Simulation summary

| crystal | case | functional | remark | Si 2p3/2 core-level shift excluding final-state screening, relative to the same line of the substrate [eV] |
|---|---|---|---|---|
| bare Si0.5Ge0.5(100) in the p(2×2) buckled-dimer reconstruction | surface Si atom (bonded to Si and 2 Ge, and to F of the adsorbate; 0.5 Å below the adsorbate-free surface's top heavy atom; one of 2 alike) beside reacted WF6 (split into F5W (on Ge and Si) and F (on Si)), surface coverage 0.82 nm⁻² | r2SCAN ΔSCF on r2SCAN+rVV10 geometries | its lab check passed, but had no case like this; one random arrangement of the alloy; other products may be lower | 0.68 |